First-principles data

Formula; Case; Functional; Remark; Result
fluorite calcium fluoride; interstitial H atom, net spin 0 μB at charge +1 and 1 μB at charge 0; DD-r2SCAN; one charge is never the lowest (negative U); "transition level above valence band (+1/0) 8.49 eV; transition level below conduction band (+1/0) 4.27 eV"
amorphous In-Zn oxide (In:Zn = 2:1); "O atom (bonded to 2 In and 2 Zn; 2.71 Å from the defect) at an O vacancy holding two H (charge 0; as two H on metals; the missing O was bonded to 4 In; nearest metals In at 1.9 Å, In at 2.1 Å, In at 2.4 Å, In at 2.6 Å and In at 3.4 Å)"; HSE06 on r2SCAN geometries; "such values missed their lab check; a learned potential made the glass; the sign means little, as η is near 1"; quadrupole coupling C_Q of ¹⁷O 3.38 MHz